Calculations on Hg3Mg5S7Se [P3m1] with B1WC yield a theoretical smallest direct gap of 1.627 eV.